Computed values

PBEsol ΔSCF on r²SCAN+rVV10 geometries predicts that a surface Co atom (bonded to 9 Co, and to 2 F of the adsorbate; 0.1 Å above the adsorbate-free surface's top heavy atom) beside the adsorbed product of the step WF5* → WF4* + F* (earlier: WF6 dissociates at its bond to F) on clean (0001) surface of cobalt (surface coverage 1.19 nm⁻²) (remark: its lab check passed, but had no case like this; its calibration, in a metal, may not carry over; the product may have lower forms; about the mean of a spin-split line) has a Co 2p3/2 BE (vs. E_F, one-point calibration to experiment) of 778.20 eV.